Calculated properties

Mg2HgZnSe4(102) slab in I-42m, Mg2HgZnSe4-terminated, with Mg2HgZnSe4 beneath / r2SCAN+rVV10 / displacement of surface selenium atoms away from the middle of the slab: 0.17 angstrom / displacement of surface magnesium atoms away from the middle of the slab: -0.46 angstrom / displacement of surface zinc atoms away from the middle of the slab: -0.51 angstrom / displacement of surface mercury atoms away from the middle of the slab: -0.52 angstrom